Computed values

With PBE0-D3(BJ)/SMD//B3LYP-D4, we obtain for the aqueous-phase attack of the H2PO4⁻ ion that cleaves the Si–N bond of Si(NHSiH3)2(NH2)-NH2 (a cluster representing silicon nitride) (3 further explicit waters, etchant at 1 mol/L, an alternative to the lowest path found, associative path) (remark: this method missed its lab check; ωB97M-V's Si-N barriers are far below those from measured etch rates) a maximum Gibbs energy rise from the reactants or any minimum to a later transition state at 25 °C of 31.9 kJ mol⁻¹.
Calculations on a Si dangling bond (backed by two Ge and one Si) near the interface of HfO2/SiO2 on Si0.75Ge0.25(001) strained to Si (0.6 Å into the Si0.75Ge0.25 from interface 4, the lower (001) face of Si0.75Ge0.25 against SiO2, total charge 0, reaction: Si• + HF → Si-F + H) with HISS (remark: one path at one site in one model; not checked against measurements) yield a reaction energy from isolated reactants to isolated products of 0.46 eV.